Computed values

DFT (PBEsol) predicts that Zn₄S₃O in P4̄3m has a calculated band gap Eg of 0.94 eV. optB88-vdW gives SnSi₁₁ in Cm a formation energy of 0.07 eV per atom.